First-principles data

Within PBE, Tl5Ca6F2 (#139) is found to have a lowest plasma frequency ω_p along any direction of 0.41 eV, a ħω_p (largest principal component) of 5.81 eV, a r.m.s. velocity on the Fermi surface of 7.06 10⁵ m/s, a ρ_0λ of 17.4 10⁻¹⁶ Ω m², a product of bulk resistivity and mean free path along the most favourable axis of 11.6 10⁻¹⁶ Ω m² and a signed spin polarisation of the current (majority +, minority −) of 0.0 %. Sn4RhLi (#140) was studied in r²SCAN, where its lowest plasma frequency ω_p along any direction equals 2.26 eV, its ħω_p (largest principal component) equals 4.55 eV, its r.m.s. velocity on the Fermi surface equals 6.44 10⁵ m/s, its ρ_0λ equals 33.9 10⁻¹⁶ Ω m², its product of bulk resistivity and mean free path along the most favourable axis equals 19.1 10⁻¹⁶ Ω m² and its ρ × λ (worst-case axis) equals 55.4 10⁻¹⁶ Ω m². Within r²SCAN, W2TaC (#139) is found to have a lowest plasma frequency ω_p along any direction of 6.89 eV, a ħω_p (largest principal component) of 7.37 eV, a r.m.s. velocity on the Fermi surface of 9.02 10⁵ m/s, a ρ_0λ of 9.1 10⁻¹⁶ Ω m², a product of bulk resistivity and mean free path along the most favourable axis of 8.1 10⁻¹⁶ Ω m² and a ρ × λ (worst-case axis) of 9.7 10⁻¹⁶ Ω m². Within PBE, Y5Ru2 (C2/c) is found to have a lowest plasma frequency ω_p along any direction of 1.54 eV, a ħω_p (largest principal component) of 1.91 eV, a r.m.s. velocity on the Fermi surface of 1.94 10⁵ m/s, a ρ_0λ of 33.2 10⁻¹⁶ Ω m², a product of bulk resistivity and mean free path along the most favourable axis of 29.2 10⁻¹⁶ Ω m² and a ρ × λ (worst-case axis) of 42.4 10⁻¹⁶ Ω m². Within r²SCAN, PtIrLi2 (#187) is found to have a lowest plasma frequency ω_p along any direction of 0.86 eV, a ħω_p (largest principal component) of 8.47 eV, a r.m.s. velocity on the Fermi surface of 7.14 10⁵ m/s and a ρ × λ (worst-case axis) of 251.4 10⁻¹⁶ Ω m². Ba4Li3Ge3As2 (#25) was studied in PBEsol, where its lowest plasma frequency ω_p along any direction equals 0.39 eV, its ħω_p (largest principal component) equals 1.88 eV, its r.m.s. velocity on the Fermi surface equals 2.66 10⁵ m/s, its ρ_0λ equals 68.6 10⁻¹⁶ Ω m², its product of bulk resistivity and mean free path along the most favourable axis equals 47.2 10⁻¹⁶ Ω m² and its ρ × λ (worst-case axis) equals 405.7 10⁻¹⁶ Ω m². Within PBEsol, Ni3P (#146) is found to have a lowest plasma frequency ω_p along any direction of 2.18 eV, a ħω_p (largest principal component) of 2.32 eV, a r.m.s. velocity on the Fermi surface of 1.89 10⁵ m/s, a ρ_0λ of 19.3 10⁻¹⁶ Ω m², a product of bulk resistivity and mean free path along the most favourable axis of 18.9 10⁻¹⁶ Ω m² and a ρ × λ (worst-case axis) of 20.1 10⁻¹⁶ Ω m².